First-principles data

| formula | space group | method | remark | result |
|---|---|---|---|---|
| Nb$_8$In | I4/mmm | r2SCAN | metallic, and in good metals electrons carry most of the heat | electronic heat conductivity λ$_e$ at 300 K by the Wiedemann–Franz–Lorenz law 14 W/mK; Pugh's ratio B/G 4.54; longitudinal sound velocity 4.98 km/s; transverse sound velocity 2.05 km/s; mean sound velocity v$_m$ 2.32 km/s; T$_D$ 262 K; κ$_{min}$ 0.72 W/mK |
| La$_2$CoC | Pmmn | r2SCAN | - | largest on-site spin moment (sphere-integrated) 0.52 μB |
| Hf$_2$TiCu$_2$Zn$_5$ | P4/mbm | r2SCAN | - | E$_f$ -0.23 eV/atom |
| AgAl$_5$ | P$\bar{1}$ | r2SCAN | - | incompressibility 95 GPa |
| Ba3FeSb2O6 | C2/m | r²SCAN+U | - | elastic modulus c$_{46}$ 9.9 GPa |
| ScNi2Ir | P4/mmm | r2SCAN | - | site-averaged Ni spin moment (incl. induced contributions) 0.49 μB |
| Ga$_2$Si$_2$O$_7$ | P2$_1$/c | r2SCAN | - | elastic modulus c$_{11}$ 253 GPa; elastic modulus c$_{12}$ 125 GPa; elastic modulus c$_{13}$ 84.1 GPa; elastic modulus c$_{22}$ 246 GPa; elastic modulus c$_{23}$ 80.6 GPa; elastic modulus c$_{33}$ 173 GPa |
| potassium diuranate (K$_2$U$_2$O$_7$) | P2$_1$/c | r2SCAN | - | Pugh's ratio B/G 1.78; longitudinal sound velocity 4.35 km/s; transverse sound velocity 2.47 km/s; mean sound velocity v$_m$ 2.74 km/s; T$_D$ 319 K; κ$_{min}$ 0.79 W/mK |
| ScCuSi | P2$_1$/m | r2SCAN | - | average Bader volume of Sc 10.9 Å³; average Bader volume of Cu 14.8 Å³; average Bader volume of Si 20.7 Å³ |
| Ag3(NO3)2(SCN) | P-1 | r2SCAN | - | n(S 3p) per atom summed over filled states 4.3; mean energy of the filled sulfur 3p states measured from the valence band edge -3.90 eV; n(O 2p) per atom summed over filled states 4.5; mean energy of the filled oxygen 2p states measured from the valence band edge -4.38 eV |
| C$_6$H$_6$N$_{10}$O$_8$ | P$\bar{1}$ | r²SCAN+rVV10 | - | minimum hydrogen–nitrogen bond distance d$_{min}$ 1.01 angstrom; minimum oxygen–nitrogen bond distance d$_{min}$ 1.23 angstrom; d$_{NN}$(N–N) 1.32 angstrom; minimum carbon–nitrogen bond distance d$_{min}$ 1.33 angstrom |
| TaCoP$_2$ | Pnma | r2SCAN | - | EFG tensor eigenvalue V$_{zz}$ for Ta -6.25 ×10²¹ V/m²; EFG asymmetry parameter η at the Ta site 0.60; Ta NQCC (absolute value) 479 MHz; highest nuclear quadrupole resonance frequency of tantalum 98.8 MHz; EFG tensor eigenvalue V$_{zz}$ for Co -1.69 ×10²¹ V/m²; EFG asymmetry parameter η at the Co site 0.16 |
| V$_2$CrCo$_3$Ga$_2$ | Pn$\bar{3}$m | r2SCAN | - | mean Bader charge on vanadium atoms 0.93 e; mean Bader charge on chromium atoms 0.22 e; mean Bader charge on cobalt atoms -0.61 e; mean Bader charge on gallium atoms -0.13 e |
| K$_2$MoH$_7$ | C2/c | r2SCAN | - | minimum molybdenum–hydrogen bond distance d$_{min}$ 1.76 angstrom; d$_{NN}$(H–H) 1.80 angstrom; minimum potassium–hydrogen bond distance d$_{min}$ 2.57 angstrom |
| Rb$_4$Br$_3$F | P2/c | r²SCAN+rVV10 | - | EFG tensor eigenvalue V$_{zz}$ for F -0.31 ×10²¹ V/m²; EFG asymmetry parameter η at the F site 0.12 |
| Pd$_8$Cu$_2$Al | C2/m | r2SCAN | - | Re(ε) at 633 nm -10; absorptive part ε$_2$ of the complex permittivity for 633 nm light 20 |